First-principles data

free-standing (101) slab of polar orthorhombic (Pca21) ZrO2 with 8 cation layers, polar axis along c, 1×2 cell, F⁻ adsorption on the positive face and F-for-O substitution on the negative face, 3 of each per 74 Å² cell
functional: r2SCAN+rVV10
remark: not checked against measurements; includes the effect of the field from its faces' net charge
excess normal force per unit width per face along the 5.06 Å cell edge (positive in tension): 1.07 N/m
magnitude of the excess shear stress per face along the 5.06 Å cell edge: 0.92 N/m